DFT results

orthorhombic TiPd martensite, (100) in-plane biaxial strain of +2.4% / DFT (LDA) (remark: without LO-TO splitting) / highest phonon wavenumber at q = 0 (without LO–TO splitting): 248 cm-1